Calculated properties

We ran r2SCAN meta-GGA on Pd2In3 [P-3m1, #164] (-3% biaxial strain in the (10-10) plane) and found that its volume is 19 Å³/atom.
We ran SevenNet-0 (machine-learned potential) on BiSO [I4/mmm, #139] and found that its elastic constant C44 is 9.54 GPa and its Poisson's ratio (Hill average) is 0.390.
We ran r2SCAN+SOC on Mg2Sc2Pd3Pt9 [Fmm2, #42] (remark: doubtful: it includes the strain energy of another functional's geometry) and found that its formation energy is -0.8 eV/atom.
When AgGaSe2O8 [C2/m, #12] (+1.2% uniaxial strain along [001]) is calculated with r2SCAN meta-GGA, the energy relative to the unstrained cell is 0.092 meV/atom and the uniaxial stress, positive in tension is 0.574 GPa.
When Hf5N4 [I4/m] (-1.2% biaxial strain in the (110) plane) is calculated with DFT (PBEsol), the volume is 12 Å³/atom.
We ran r2SCAN meta-GGA on D019 Fe3Ga [P63/mmc, #194] and found that its net magnetic moment is 1.8 μB/atom.
When C6HI2N3O6 [C2] is calculated with r2SCAN+rVV10 (remark: doubtful), the mean electron effective mass is 3.38 m_e.
When CdHg4Se2Te3 [C2/m] (at 6 GPa) is calculated with r2SCAN meta-GGA, the volume is 24 Å³/atom.